## CuNi2Pt2Ru3 (Fmmm, orthorhombic)
r2SCAN results
average distance between Ru and its 12 nearest neighbours: 2.645 Å

## Co2Ni3Ru3 (Immm, orthorhombic)
r2SCAN results
average distance between Ru and its 12 nearest neighbours: 2.562 Å